Calculated properties

We ran LAK on r²SCAN geometries on an In atom (bonded to 6 O; 3.33 Å from the defect) at an O vacancy holding one H (charge +1; as H on metal; the missing O was bonded to 3 Ga; nearest metals Ga at 1.6 Å, Ga at 2.1 Å, Ga at 2.7 Å, Ga at 2.8 Å and In at 3.3 Å) in a-InGaZnO$_{4}$ (cooling rate 3 K/ps) (remark: such values missed their lab check, which had only other elements; a learned potential made the glass; includes a lasting rearrangement of the glass) and found that its indium-115 quadrupolar coupling C_Q is 154 MHz.

We ran HSE06 on r²SCAN geometries on an In atom (bonded to 5 O and 1 H; to 6 O without the defect; 2.03 Å from the defect) at an O vacancy holding one H (charge +1; as H on metal; the missing O was bonded to 1 In and 2 Ga; nearest metals Ga at 1.7 Å, In at 2.0 Å, Ga at 2.8 Å, Ga at 2.9 Å and Ga at 3.3 Å) in amorphous phase of In-Ga-Zn-O with 2:3:1 cation stoichiometry (remark: such values missed their lab check, which had only other elements; a learned potential made the glass) and found that its indium-115 quadrupolar coupling C_Q is 317 MHz.

We ran DFT-r2SCAN on an In atom (bonded to 6 O at 2.12 to 2.26 Å) in amorphous In-Ga-Zn oxide (In:Ga:Zn = 5:1:6) (defect-free, quenched sample 2) (remark: such values missed their lab check, which had only other elements; a learned potential made the glass) and found that its indium-115 quadrupolar coupling C_Q is -111 MHz and its η (EFG) is 0.66.

When an In atom (bonded to 6 O at 2.07 to 2.32 Å) in amorphous phase of In-Ga-Zn-O with 5:1:3 cation stoichiometry (quenched sample no. 1, free of defects) is calculated with LAK on r²SCAN geometries (remark: such values missed their lab check, which had only other elements; a learned potential made the glass; the sign means little, as η is near 1), the indium-115 quadrupolar coupling C_Q is -220 MHz.